First-principles data

At the B3LYP-D4/C-PCM level, the second transition state in the aqueous cleavage of the Ge-O bond of Ge(OH)3-OSiH3 (a cluster model of SiGe's oxide) by water (helped by NH3) (3 further explicit waters, etchant at 1 mol/L, associative path; at this point: Ge-O breaks) shows a d(Ge–O) for the bond to the leaving group of 2.543 Å and an imaginary frequency magnitude of 75 cm-1. According to one-shot HSE06 on r²SCAN+rVV10 orbitals and geometries, a free film of brookite (Pbca) TiO2 (bare, from bulk and surface energies alone) (remark: the same calculation in r2SCAN+rVV10 missed its lab check; probably wrong, as the bulk phases come out in the wrong order) has a thickness above which it is more stable than the rutile (P42/mnm) phase (at that phase's density) of 2.5 nm. At the scalar-relativistic r²SCAN level, an isolated pair of neutral Sr and Tl atoms (lowest electronic state found, spin-unrestricted) shows a Nα − Nβ at R = 2.4 Å of 3, a Nα − Nβ at R = 2.6 Å of 3 and a Nα − Nβ at R = 2.8 Å of 3. According to HSE06 on r²SCAN geometries, an In atom (bonded to 6 O; 2.77 Å from the defect) at interstitial H (charge -1; as a hydroxyl; nearest metals In at 2.6 Å, Zn at 2.7 Å, In at 2.7 Å, In at 2.7 Å and In at 2.8 Å) in amorphous oxide with a metal composition of In:Ga:Zn = 2:1:2 (remark: such values missed their lab check, which had only other elements; a learned potential made the glass; it may ionize in a larger cell; metals trap two of the electrons, and in HSE06 such forms are almost never as stable as charge +1; includes a lasting rearrangement of the glass) has a ¹¹⁵In nuclear quadrupole coupling constant (C_Q) of -214 MHz. According to transition-state theory on optB88-vdW//r²SCAN+rVV10 (no better than guessing on published processes), the initial uptake of (cyclopentadienyl)tris(dimethylamido)hafnium with no inhibitor on uncovered Cu(111) compared with a NH2/NH3 (3:1)-terminated AlN(0001) surface, one group per top Al atom (precursor partial pressure 10 Pa) (remark: r2SCAN+rVV10 missed its lab check on sticking probabilities; first steps on ideal surfaces, not a film's selectivity; this approach missed its lab check on selectivity; uptake on AlN may be too high; uptake on Cu(111) may be too high) has a log10 of the uptake rate ratio of Cu(111) to AlN at 150 °C of 22.3, a log10 of the uptake rate ratio of Cu(111) to AlN at 250 °C of 18.9 and a log10 of the uptake rate ratio of Cu(111) to AlN at 350 °C of 16.2. At the r²SCAN+rVV10 level, the reaction Si-O + NH3 → Si-NH2 + H-O of one molecule with one Si-O bond in amorphous Si36F8O68 representing fluorosilicate glass (SiOF) with 7 at.% F (single bond of length 1.61 Å chosen for a low saddle-point energy, nearest neighbours 1 F and 3 O for the attacked Si and 2 Si for the leaving O, angle at the latter 135°) (remark: the glass is a bond-switching model; other bonds change too) shows a ΔE_ZPE (free gas + empty glass → pre-reactive complex) of 0.15 eV. According to PBEsol on rescaled r²SCAN geometries, a free-standing 1.95 nm thick (001) film of MoSi2 in I4/mmm (15 atomic layers, both faces Si-terminated and cut 1.29 Å above the next Mo layer, 300 K, current along [010]) (remark: not checked against measurements) has a ballistic conductance per width G/W at -0.2 eV relative to the Fermi level of 6.36 G₀/nm, a ballistic conductance per width G/W at -0.1 eV relative to the Fermi level of 4.86 G₀/nm, a ballistic conductance per width G/W at +0.1 eV relative to the Fermi level of 5.98 G₀/nm and a ballistic conductance per width G/W at +0.2 eV relative to the Fermi level of 7.70 G₀/nm. According to rev-vdW-DF2, the reaction Ni(CH2CHCH2)Cp(g) + Si2H6(g) → NiSi2(s) + CpH(g) + CH3CHCH2(g) + 2 H2(g) (remark: this method missed its lab check, putting depositions too far uphill) has a reaction energy from total electronic energies of -2.52 eV, a ΔrG at 200 °C, pi = 1 bar for every gas of -3.56 eV, a ΔrG at 300 °C, pi = 1 bar for every gas of -3.78 eV and a ΔrG at 400 °C, pi = 1 bar for every gas of -4.00 eV. At the DD-PBE0 level, interstitial O in amorphous Ga2O3 (at a site where it rests at charge 0 as a peroxide ion, with O bonded to Ga at 1.97 Å, Ga at 1.98 Å, and O bonded to Ga at 1.94 Å, Ga at 1.95 Å) (remark: a learned potential made the glass; not checked against measurements, and a related check on crystals missed; a single hole may be bound too weakly; one site in one model) shows a (0/1-) charge transition level below the CBM of 1.77 eV, a (1-/2-) charge transition level below the CBM of 2.40 eV, a (0/1-) charge transition level above the VBM of 3.11 eV and a (1-/2-) charge transition level above the VBM of 2.48 eV. According to CCSD(T)//ωB97X-D3(BJ), the gas-phase dissociative ionization e⁻ + Zn(SMe) → Zn⁺ + SMe + 2 e⁻ (remark: not checked against measurements) has a thermochemical threshold Eth(0 K) of 10.34 eV. At the r²SCAN-D4/SMD//B3LYP-D4 level, hydrolytic cleavage of the silicon–oxygen bond of the SiO2 model compound Si(OH)2F-OSiH3 by H3O⁺ in aqueous acid (4 additional explicit water molecules, 1 M etchant, associative mechanism) (remark: this method missed its lab check; probably too high, as the hydronium must stay beside the bond) shows a G(TS4) − G(separated reactants) for Si-O cleavage at 25 °C of 63.4 kJ mol⁻¹ and a Gibbs free energy of the product complex relative to the separated reactants at 25 °C of 37.4 kJ mol⁻¹. At the r²SCAN+rVV10 level, the reaction B-C + H2O → B-OH + H-C of one molecule with one B-C bond in a-SiBCN containing 8 at.% H (Si28B24N54C8H10 cell) (at one 1.61 Å bond picked as typical, with the attacked B bonded to 2 N and 1 C, and the leaving C to 1 B and 3 Si at angles of 102°, 110° and 132° to the bond, in the product) (remark: the glass is a bond-switching model) shows a q_Bader(attacked B) of 2.31 e, a Bader charge on the leaving C atom of -2.15 e, an AIM charge on the oxygen atom from the reactant molecule of -1.46 e and a Bader charge q(H) of the transferred atom of 0.03 e. According to detailed balance with unit sticking on optB88-vdW//rev-vdW-DF2, C2H6 adsorbate on Si-terminated RhSi(011) with the MnP structure (lattice axes b < a < c) (remark: the same calculation in rev-vdW-DF2 missed its lab check on binding energies) has a base-10 logarithm of the desorption rate constant in s⁻¹ at 200 °C of 10.9, a base-10 logarithm of the desorption rate constant in s⁻¹ at 300 °C of 11.3 and a base-10 logarithm of the desorption rate constant in s⁻¹ at 400 °C of 11.6. According to ωB97M-V/SMD//B3LYP-D4, the aqueous cleavage of the Si-O bond of Si(OH)3-OZr(OH)3 (a cluster model of a silicate of Zr) by OH⁻ (3 further explicit waters, etchant at 1 mol/L, associative path) (remark: this method missed its lab check; includes the metal's uptake of water; the metal may hold too few waters; forms with a further bridge, which can be much lower, were left out) has an E_elec(PC) rel. to isolated reactants of -137.0 kJ mol⁻¹. According to r²SCAN+rVV10, the reaction SiH3Cl(g) → SiH2Cl* + H* (dissociative adsorption; SiH2Cl goes to the Ge atom and H to the Si atom) at the two atoms of one dimer (bare Si and bare Ge) on H/Si(001)-(2×1), H-covered everywhere but the reaction site (in-plane supercell area 2.36 nm²) (remark: not checked against measurements) has a binding energy before reaction (negative if bound) of -0.45 eV and a reaction energy relative to the separated reactants of -2.18 eV. According to r²SCAN ΔSCF on r²SCAN+rVV10 geometries, a surface N atom (bonded to 2 H and Si, and to Zn of the adsorbate; donating an H bond to N; level with the adsorbate-free surface's top heavy atom) beside the adsorbed product of the step N-H* + ZnEt2 → N-ZnEt* + C2H6 on β-Si3N4(0001) (6.0 NH2/nm², 6.0 NH/nm²) (surface coverage 0.67 nm⁻²) (remark: its lab check passed, but had no case like this; the product may have lower forms) has a N 1s core-level binding energy (CLBE, from the surface's pre-adsorption vacuum level, aligned to one measured peak) of 402.53 eV, a N 1s binding energy shift relative to the substrate peak of 2.11 eV, an initial-state term of ΔEB(N 1s) relative to the substrate line of 1.36 eV and a final-state component of the N 1s CLS (referenced to the substrate line) of 0.75 eV.